According to DFT (r2SCAN), LaY3Ag4 (space group P4/mmm) has a real part of the dielectric function at 633 nm of -4.1 and an absorptive part ε2 of the complex permittivity for 633 nm light of 8.3. According to hybrid DFT (HSE06), PbMgZnF6 (space group P-31c) has a theoretical minimum direct band gap of 6.45 eV, a theoretical SOC-corrected band gap of 5.72 eV and a theoretical minimum vertical band gap in the presence of SOC of 5.94 eV. At the r²SCAN+rVV10 level, Y₈Ge₃Se₃S (space group No. 166) shows a shear elastic modulus of 48.3 GPa, a modulus of elasticity in tension of 119 GPa, a Poisson coefficient of 0.23, a calculated density of 5.23 g/cm^3, a K of 72.6 GPa and a universal anisotropy index A^U of 0.71. According to DFT (r2SCAN), Sc₈Ge₃Te₄Se (space group No. 166) has a ρ × λ (worst axis) of 32.7 ×10⁻¹⁶ Ω m².